Calculated properties

Compound & Space group & Functional & Result \\
\hline
AuSn$_2$Se & R-3m & r2SCAN+rVV10 & Au 5d orbital occupancy per atom 9.6; occupied Au 5d band center relative to the Fermi level -5.15 eV; Sn 5s orbital occupancy per atom 1.7; occupied Sn 5s band center relative to the Fermi level -6.84 eV; Sn 5p orbital occupancy per atom 2.2; occupied Sn 5p band center relative to the Fermi level -3.89 eV \\
Sc$_5$NiRh$_4$ & P4/mmm & r2SCAN meta-GGA & reflectivity for light of wavelength 450 nm 30 %; reflectivity for light of wavelength 550 nm 41 %; reflectivity for light of wavelength 633 nm 57 %; reflectivity for light of wavelength 650 nm 58 % \\
Rb$_3$OsCl$_8$ & P6$_3$mc & r2SCAN+rVV10 & Rb 4p orbital occupancy per atom 6.0; centre of gravity of the occupied Rb 4p states with respect to the top of the valence band -9.28 eV; Os 5d orbital occupancy per atom 5.8; centre of gravity of the occupied Os 5d states with respect to the top of the valence band -4.31 eV; Cl 3p orbital occupancy per atom 5.5; centre of gravity of the occupied Cl 3p states with respect to the top of the valence band -2.34 eV \\
Ir$_2$Ge$_5$ & C2/c & r2SCAN meta-GGA & Fermi-level density of states g(E$_F$) in the presence of SOC 0.31 per eV per atom \\